| crystal | space group | case | theory | remark | result |
|---|---|---|---|---|---|
| luzonite-type AlAs4Ga3 | - | Nb incorporated on the Al sublattice, atomically ordered alloy | r²SCAN with HSE06 band edges | such peaks were too low in GaN | vertical emission energy for radiative electron capture by the +1 state 1.15 eV |
| clean Rh(111) surface | - | band of the wag of NH2 bonded to two Rh (2 modes per cell) at the reacting site after the step N2H4 → NH2* + NH2* (N2H4 dissociates at its N-N bond), 1.0 nm² per periodic cell | r²SCAN+rVV10 | such values missed their lab check in r2SCAN+rVV10; the product may have lower forms | harmonic vibrational frequency of the band's lowest mode 721 cm-1; harmonic wave number of the uppermost mode in the band 726 cm-1 |
| Re on Ir's site in amorphous Ir45Ta55 | - | mean over sites | RPBE on r²SCAN geometries | the same calculation in r2SCAN missed its lab check; a learned potential made the glass; only 2 sites gave a value; sites were chosen for an easy hop of the host's atom | activation energy of the vacancy hop relative to that of Ir itself (difference in barriers minus vacancy binding) 0.03 eV |
| tetragonal SrTiO3 | I4/mcm | Tc on Ti's site, charge +2, spin 1/2, about C1 symmetry, nucleus: O with 1 Tc at 1.82 Å, 1 Ti at 2.21 Å and 2 Sr at 2.73 Å, 1.82 Å from the atom with the most spin | DD-PBE0 on HSE06 geometries | some of the distortion may be the host's own | ¹⁷O isotropic hyperfine coupling constant 2.11 MHz; anisotropic part b of the ¹⁷O hyperfine interaction (A∥ = a_iso + 2b) -2.12 MHz; ¹⁷O quadrupolar coupling constant C_Q -0.91 MHz; Voronoi spin population of the atom -0.027 electrons |